Calculated properties

Within r2SCAN, Fe7Ge3S13 (space group Cc, #9) is found to have a reflectance at a wavelength of 58.4 nm from time-dependent density functional theory of 7.3 %, a reflectance at a wavelength of 30.4 nm from time-dependent density functional theory of 0.18 %, a TDDFT absorption depth at 58.4 nm of 18.0 nm and a TDDFT absorption depth at 30.4 nm of 73.5 nm.
Within r2SCAN, intermetallic Re2Os7Pt (space group P-6m2, #187) is found to have a reflectance at a wavelength of 58.4 nm from time-dependent density functional theory of 42.3 %, a reflectance at a wavelength of 30.4 nm from time-dependent density functional theory of 1.33 %, a TDDFT absorption depth at 58.4 nm of 3.5 nm and a TDDFT absorption depth at 30.4 nm of 21.1 nm.
fluorite-type cobalt disilicide (space group Fm-3m, #225) was studied in LDA, where its reflectance at a wavelength of 58.4 nm from time-dependent density functional theory equals 19.3 %, its reflectance at a wavelength of 30.4 nm from time-dependent density functional theory equals 0.35 %, its TDDFT absorption depth at 58.4 nm equals 14.7 nm and its TDDFT absorption depth at 30.4 nm equals 51.2 nm.
Within r2SCAN, MoTc2C2 (molybdenum technetium carbide) (space group P6_3/mmc, #194) is found to have a reflectance at a wavelength of 58.4 nm from time-dependent density functional theory of 35.0 %, a reflectance at a wavelength of 30.4 nm from time-dependent density functional theory of 0.62 %, a TDDFT absorption depth at 58.4 nm of 4.6 nm and a TDDFT absorption depth at 30.4 nm of 15.9 nm.
Within r2SCAN, Be2Si8C9 (space group P-4m2, #115) is found to have a reflectance at a wavelength of 58.4 nm from time-dependent density functional theory of 44.9 %, a reflectance at a wavelength of 30.4 nm from time-dependent density functional theory of 0.82 %, a TDDFT absorption depth at 58.4 nm of 9.7 nm and a TDDFT absorption depth at 30.4 nm of 50.2 nm.
Si3C4P (space group P-43m, #215) was studied in LDA, where its reflectance at a wavelength of 58.4 nm from time-dependent density functional theory equals 39.9 %, its reflectance at a wavelength of 30.4 nm from time-dependent density functional theory equals 0.84 %, its TDDFT absorption depth at 58.4 nm equals 9.8 nm and its TDDFT absorption depth at 30.4 nm equals 49.1 nm.
RhIr2 (space group Pnma) was studied in r2SCAN, where its reflectance at a wavelength of 58.4 nm from time-dependent density functional theory equals 31.9 %, its reflectance at a wavelength of 30.4 nm from time-dependent density functional theory equals 2.81 %, its TDDFT absorption depth at 58.4 nm equals 3.4 nm and its TDDFT absorption depth at 30.4 nm equals 13.0 nm.
LiAlSiS4 (space group I-4, #82) was studied in r2SCAN, where its reflectance at a wavelength of 58.4 nm from time-dependent density functional theory equals 9 %, its reflectance at a wavelength of 30.4 nm from time-dependent density functional theory equals 0.20 %, its TDDFT absorption depth at 58.4 nm equals 21.8 nm and its TDDFT absorption depth at 30.4 nm equals 382.9 nm.
Within r2SCAN, intermetallic Ru3Ir (space group P6_3/mmc, #194) is found to have a reflectance at a wavelength of 58.4 nm from time-dependent density functional theory of 33.4 %, a reflectance at a wavelength of 30.4 nm from time-dependent density functional theory of 1.35 %, a TDDFT absorption depth at 58.4 nm of 3.5 nm and a TDDFT absorption depth at 30.4 nm of 17.6 nm.
Within LDA, LiB (lithium monoboride) (space group P6_3/mmc, #194) is found to have a reflectance at a wavelength of 58.4 nm from time-dependent density functional theory of 4.2 %, a reflectance at a wavelength of 30.4 nm from time-dependent density functional theory of 0.14 %, a TDDFT absorption depth at 58.4 nm of 25.7 nm and a TDDFT absorption depth at 30.4 nm of 116.6 nm.